## CuPd2In (Fm-3m)
PET-OMAD-S (machine-learned potential) results
lowest optical phonon at the zone centre (negative if imaginary): 129.1 cm⁻¹

## HgGeS (P3m1, #156), +2.4% biaxial strain in the (0001) plane
DFT (LDA) results
remark: doubtful: it relaxed to a cell whose proportions differ from the given one's by over 8%
lowest optical phonon at the zone centre (negative if imaginary): 40.01 cm⁻¹

## Pb2Cd2S3Te (Cm, #8), +1.6% uniaxial strain along [010]
DFT-PBEsol results
remark: doubtful: this method may have relaxed the cell to another structure than the given one
lowest optical phonon at the zone centre (negative if imaginary): 42.41 cm⁻¹

## magnesium cadmium zinc telluride Mg2CdZn2Te5 (R3m, #160)
PET-OMat-S (machine-learned potential) results
lowest optical phonon at the zone centre (negative if imaginary): 21.51 cm⁻¹
mean lattice thermal conductivity at 300 K: 4.039 W/(m K)
lattice thermal conductivity across the c axis at 300 K: 4.557 W/(m K)
mean lattice thermal conductivity at 300 K with a single isotope of each element: 4.138 W/(m K)